First-principles data

* gaseous SiFI, name: fluoroiodosilylene: r2SCAN-D4//ωB97X-D3(BJ) (remark: this method's mean absolute error is over its lab check's limit) vertical ionization energy 9.42 eV
* ligand exchange reaction [Ni(NH3)4(H2O)2]²⁺ + NH3 → [Ni(NH3)5(H2O)]²⁺ + H2O in water: ωB97M-V/SMD//B3LYP-D4 with 12 explicit outer waters (remark: this method missed its lab check; the method's mean absolute error on like measurements is 1.8 log units) log10 of the binding constant at 25 °C 3.8, standard Gibbs energy of reaction at 25 °C -21.6 kJ/mol